Task: estimate the HSE06 hybrid DFT result for an oxygen vacancy defect adjacent to lanthanum at the hafnium position in monoclinic hafnium oxide [P2_1/c] (charge 0, spin 1/2, on the O site with 3 Hf at a mean 2.08 Å, about C1 symmetry, nucleus: Hf with 6 O at 2.06 to 2.17 Å, with the most spin) (remark: hardly checked against measurements for such a metal; the orbital term is left out, and may be large; the isotropic part lacks core polarization).
Answer: principal ¹⁷⁷Hf hyperfine value (smallest in size) 146 MHz, principal ¹⁷⁷Hf hyperfine value (middle in size) 152 MHz and principal ¹⁷⁷Hf hyperfine value (largest in size) 187 MHz

Q: What does rev-vdW-DF2 give for the reaction Ir(acac)(CO)2* + O* → Ir(CH3C(O)CC(CH3)O)(CO)2* + OH* on Ir(111) precovered with 7.4 O per nm² (1.61 nm² cell, acac: acetylacetonate) (remark: this method missed its lab check on clean surfaces' barriers; the clean surface's cell may differ in width)?
A: The energy of the transition state less that on the clean surface, both relative to the gas is 2.36 eV.

Task: estimate the PBEsol on HSE06 geometries result for Cu on Ti's site in anatase TiO2 [I41/amd] (charge 0, spin 3/2, about C2v symmetry, nucleus: Cu with 6 O at 1.96 to 2.02 Å, part of the defect and with the most spin) (remark: transition-metal guests' couplings missed their lab check; a lower, rearranged state exists; much of the isotropic part may be the PAW potential's error; the orbital term is left out, and may be large).
Answer: isotropic ⁶³Cu hyperfine coupling a -125 MHz

Task: estimate the RPBE ΔSCF on r²SCAN+rVV10 geometries result for an Al atom (bonded to 2 C and Cl, and to 3 Cu of the surface) of intact adsorbed AlMe2Cl on clean Cu(111) surface (surface concentration Γ = 1.14 nm⁻²) (remark: not checked against measurements).
Answer: core-level Al 2p3/2 binding-energy shift (relative to Al bonded to 2 C and Cl in gaseous AlMe2Cl, after adding the adsorbate-free surface's work function) -3.12 eV

Q: What does PBEsol on HSE06 geometries give for a vacancy of Si next to interstitial H in 3C-SiC [F-43m] (3C polytype, charge 0, spin 3/2, about C3v symmetry, nucleus: Si with 4 C at 1.85 to 1.89 Å, 1.85 Å from the atom with the most spin, mean of 6 alike) (remark: a state with opposed spins is lower; not HSE06's ground state)?
A: The net spin on the atom (in its Voronoi cell) is 0.014 electrons.

Task: estimate the B2GP-PLYP-D3(BJ)//ωB97X-D3(BJ) result for gaseous Ga(MeCp)Me (name: methyl(methylcyclopentadienyl)gallium) (remark: not checked against measurements).
Answer: vertical ionization energy 6.62 eV, adiabatic ionization energy 5.22 eV, vertical electron affinity 0.75 eV, adiabatic electron affinity (the anion is rearranged) 1.61 eV and anion vertical detachment energy (the anion is rearranged) 2.28 eV

Task: estimate the r²SCAN+rVV10 result for sphalerite-structure Al0.83Sc0.17N:In (2.08 at.% of cations) (fully relaxed Al39Sc8InN48 supercell, one special quasi-random structure) (remark: the same calculation in HSE06 missed its lab check).
Answer: computed band gap (counting any defect levels) 3.54 eV

Q: What does HSE06 hybrid DFT give for the K adatom defect in free-standing monolayer h-BN (remark: such sites, shapes and spins missed their lab check)?
A: The net spin moment (charge +1) is 0.0 μB, the distance from the K atom to its nearest neighbour, N (charge +1) is 3.06 Å, the Bader charge of the K atom (charge +1) is 0.94 e and the net spin moment (charge 0) is 1 μB.

Task: estimate the DD-RSH-CAM result for Co on Al's site in ScAl7N8 [Cm] (an ordered alloy, on the 2a site with 4 N neighbours at a mean 1.91 Å) (remark: less sure for a partly filled d or f shell; this method missed its lab check).
Answer: transition level above valence band (+1/0) 0.83 eV, transition level below conduction band (+1/0) 5.18 eV, transition level above valence band (0/-1) 2.39 eV and transition level below conduction band (0/-1) 3.63 eV

Task: estimate the r²SCAN-D4//ωB97X-D3(BJ) result for the gas-phase dissociative ionization e⁻ + AlHMe → AlMe + H⁺ + 2 e⁻ (remark: not checked against measurements).
Answer: thermochemical threshold energy at 0 K 15.81 eV

Q: What does B2GP-PLYP-D3(BJ)//ωB97X-D3(BJ) give for OH⁻ formation from TiF2(OH)2 by gas-phase DEA with loss of neutral TiF2(OH) (remark: not checked against measurements)?
A: The thermochemical threshold energy at 0 K is 2.82 eV.

Task: estimate the RPBE//rev-vdW-DF2 result for the (101) surface of VAl3 [I4/mmm] (outer planes as cut: V/Al/Al/Al at depths of 0.0/0.9/1.7/2.6 Å, axes: 3.8 × 3.8 × 8.3 Å) (remark: not checked against measurements).
Answer: work function 3.47 eV

Q: What does a mean-field microkinetic model on r²SCAN+rVV10//rev-vdW-DF2 (worse than guessing on published processes) give for thermal ALD of TaSi2 on Si-terminated TaSi2(10-12) from TaF5, then SiH4 (doses: 10 Pa for 2 s then 100 Pa for 10 s, with 5 s purges) (remark: this model missed its lab check; some by-products' volatility is assumed; saturation is unsure, as dense layers rebuild the surface; self-limited growth; the amount may depend on the film's assumed reach)?
A: The net Si growth per cycle (300 °C) is 28 atoms/nm², the net Ta growth per cycle (300 °C) is 14 atoms/nm², the net Si growth per cycle (400 °C) is 26 atoms/nm² and the net Ta growth per cycle (400 °C) is 13 atoms/nm².

Q: What does scalar-relativistic r²SCAN give for an isolated pair of neutral Ne and Te atoms (lowest electronic state found, spin-unrestricted)?
A: The expectation value of S² (1.8 Å apart) is 0.00, the expectation value of S² (2 Å apart) is 0.00, the expectation value of S² (2.2 Å apart) is 2.01, the expectation value of S² (2.4 Å apart) is 2.01, the expectation value of S² (2.6 Å apart) is 2.01 and the expectation value of S² (2.8 Å apart) is 2.01.

Task: estimate the HSE06 on r²SCAN+rVV10 geometries result for Hf0.5Zr0.5O2 (polar orthorhombic, No. 29) doped with In and Ta on 12.5% and 12.5% of the cation sites respectively (zero pressure, single Hf12Zr12In4Ta4O64 SQS realization, uniform (no nucleation or domain walls) switching via Pbcm with through-plane O displacement past the cations) (remark: not checked against measurements).
Answer: switching barrier 168.3 meV per formula unit

Task: estimate the HSE06 on r²SCAN geometries result for a Zn atom (bonded to 4 O; 3.68 Å from the defect) at an O vacancy (charge +2; the missing O was bonded to 3 In and 1 Zn; nearest metals In at 2.2 Å, In at 2.3 Å, In at 2.6 Å, Zn at 2.7 Å and Ga at 3.1 Å) in amorphous InGaZnO4 (cooled at 3 K/ps) (remark: such values missed their lab check; a learned potential made the glass).
Answer: quadrupole coupling C_Q of ⁶⁷Zn 17.7 MHz

Task: estimate the transition-state theory on r²SCAN-D4//PBE0-D3(BJ) result for the gas-phase reaction GeH4 + HF → GeH3F + H2 (remark: not checked against measurements; a structure keeps a stray imaginary mode; the barrier from the reactants' complex may be much higher).
Answer: log10 of the rate per molecule in s⁻¹ under 100 Pa of the co-reactant (200 °C) -11.7, log10 of the rate per molecule in s⁻¹ under 100 Pa of the co-reactant (300 °C) -8.9 and log10 of the rate per molecule in s⁻¹ under 100 Pa of the co-reactant (400 °C) -6.9

Q: What does r²SCAN+rVV10 give for a t-phase (P42/nmc) Hf0.5Zr0.5O2(100) capacitor with shorted top and bottom Mo(110) electrodes (8 cation planes thick, ordered alloy, clamped to the polar phase's lattice, pseudocubic indices, fourfold axis in the plane along the polar phase's long axis, bcc Mo strained to fit the film, abrupt single-domain model) (remark: not checked against measurements)?
A: The energy relative to the same capacitor with a polar film is 49 meV per formula unit and the part of the energy relative to the polar capacitor that comes from the two interfaces and the field is -0.13 J/m².

Q: What does HSE06-D3(BJ)//r²SCAN+rVV10 give for the reaction BCl3 → BCl2* + Cl* (dissociative adsorption) on bare Si(100), with buckled dimers (p(2×2)) (1.18 nm² cell) (remark: not checked against measurements)?
A: The reaction energy (from the separated reactants to the product) is -2.16 eV and the reaction energy (from the separated reactants to the product, at the best site found) is -2.45 eV.

Task: estimate the RPBE result for silicon dangling bond with two N neighbors and one O neighbor, near the interface between Si(001) and Si2N2O (3.5 Å into the amorphous Si2N2O from interface 1, total charge 0, reaction: Si-H + H′2 → Si-H′ + HH′) (remark: one path at one site in one model; not checked against measurements).
Answer: forward barrier 1.88 eV, reverse barrier 2.51 eV and reaction energy (final less initial state) -0.63 eV

Q: What does harmonic transition-state theory on rev-vdW-DF2 give for the reaction of adsorbed SiH4 with adsorbed Br to form adsorbed SiH3 and HBr on the Si-terminated (210) surface of TiSi (lattice constants b < c < a) (remark: this method missed its lab check on barriers; only an estimate, as no saddle converged)?
A: The log10 of the forward rate constant in s⁻¹ (200 °C, per site at unit coverages) is -0.7, the log10 of the forward rate constant in s⁻¹ (300 °C, per site at unit coverages) is 1.9, the log10 of the forward rate constant in s⁻¹ (400 °C, per site at unit coverages) is 3.7 and the log10 of the backward rate constant in s⁻¹ (300 °C, per site at unit coverages) is 11.5.

Task: estimate the r2SCAN meta-GGA result for a Zn atom (bonded to 4 O; 2.77 Å from the defect) at interstitial H (charge -1; as a hydroxyl; nearest metals Zn at 2.3 Å, Ga at 2.5 Å, Ga at 2.5 Å, Zn at 2.6 Å and Zn at 2.8 Å) in amorphous In-Ga-Zn oxide (In:Ga:Zn = 2:1:2) (remark: such values missed their lab check; a learned potential made the glass; metals trap two of the electrons, and in HSE06 such forms are almost never as stable as charge +1).
Answer: quadrupole coupling C_Q of ⁶⁷Zn 29.6 MHz and field-gradient asymmetry η 0.43

Q: What does B3LYP-D4/C-PCM give for the first intermediate in the aqueous cleavage of the Si-N bond of Si(CH3)(NH2)2-NHSiH3 (a cluster model of SiCN) by acid hydrolysis with H3O⁺ (3 further explicit waters, etchant at 1 mol/L, associative path; at this point: adduct)?
A: The Si-N distance (bond to the leaving group) is 1.735 Å, the Si-O distance (new bond) is 1.938 Å and the angle between the new bond and the bond to the leaving group is 88 degrees.

Task: estimate the DFT (PBEsol) result for Sn on Mo's site at the 1/2⟨111⟩ edge dislocation in Mo [Im-3m] (Burgers vector 1/2⟨111⟩, line along ⟨112⟩, glide plane (110), one defect per 7.7 Å of line) (remark: the same calculation in r2SCAN missed its lab check in other metals).
Answer: binding energy to the dislocation (positive if they attract) 1.10 eV